Calculated properties

K2Mo3O10 in C2/c by DFT-r2SCAN => formation energy from the elements -2.21 eV/atom
SrNb₂O₄ in Pbcm by DFT-HSE06 => theoretical Eg^dir 2.20 eV, density 6.05 g/cm³, energy relative to competing phases -49 meV atom⁻¹
SmScS₃ in Pnma by the study of doping limits (r²SCAN, against HSE06's band edges) => EF − EV at the p-type doping limit -0.20 eV, n-type Fermi-level pinning position below the conduction band edge 0.11 eV, larger of the doping-limit offsets EC − E_lim(n) and E_lim(p) − EV 0.11 eV
VFeB₆ in Pmn2₁ by DFT-r2SCAN => K0 283 GPa
Mn₃Ni₃Al₂ in R3m by DFT-r2SCAN (remark: the magnetic order is undecided) => magnetic moment per atom 0.70 μB per atom
β-antimony(III) bromide by r²SCAN+rVV10 => K0 10 GPa
CaH4P2O8 in P-1 by DFT-HSE06 => theoretical electronic band gap 7.72 eV
Ti2SnO6 in P42/mnm by DFT-r2SCAN => magnetic moment per atom 0.00 μB per atom
AuMoN₂ in P6₃/mmc by DFT-PBEsol => formation energy from the elements -0.18 eV/atom
(511) FeCo₂Ni₂ surface in Cmmm by RPBE (remark: on (511), nearest to Ni) => RPBE energy barrier for dissociative chemisorption of H₂(g) 0.15 eV
Sc₆WO₁₂ in R-3 by DFT-r2SCAN => minimum site-exchange energy of two unlike atoms 1.70 eV
PrRu₂Si₂ in Fddd by DFT-r2SCAN => minimum site-exchange energy of two unlike atoms 3.46 eV
(110) Na₂Zn₃O₂Se₂ surface in C2/c by DFT-r2SCAN => E_vac − E_VBM 4.54 eV
Cs2FeO4 in Pnma by r²SCAN+U (remark: the magnetic order is undecided) => magnetic moment per atom 0.29 μB per atom
LaYRh2 in Amm2 by DFT-r2SCAN => density 8.08 g/cm³, energy relative to competing phases 67 meV atom⁻¹, cohesive energy per atom 5.51 eV/atom, density of states at the Fermi energy 0.26 per eV per atom
Sr₃MgAu₅ in Pmmn by DFT-r2SCAN => E_surf for the lowest-energy termination of the most easily formed face 0.48 J/m^2, work function of the most stable termination of the lowest-energy surface 2.30 eV
NaAcOTe in P4/nmm by r²SCAN+rVV10 => K0 52 GPa
(0001) TbNiSiH₂ surface in P6₃/mmc, non-spin-polarized by DFT-r2SCAN => surface formation energy 1.74 J/m^2
(0001) Li₃IrPt₄ surface in P3m1, slab: large by RPBE => RPBE-calculated adsorption energy E_ads for OH 1.83 eV, RPBE-calculated adsorption energy E_ads for OOH 4.81 eV, E_ads(OH) − E_ads(OOH) (RPBE) -2.98 eV
AlWO₄ in P-42₁m by r²SCAN+U => K0 260 GPa
(001) Rb₂HgCd₂Te₄ surface in Ibam by r²SCAN+rVV10 => E_vac − E_VBM 3.23 eV
NaCuMgSnS₄ in Pc by DFT-HSE06 => theoretical Eg^dir 2.08 eV, density 3.17 g/cm³, energy relative to competing phases 23 meV atom⁻¹
LaPd₃Si in P4mm by DFT-PBEsol => K0 131 GPa
K₅Ti₄O₆F₉ in P-3m1 by DFT-HSE06 => magnetic moment per atom 0.00 μB per atom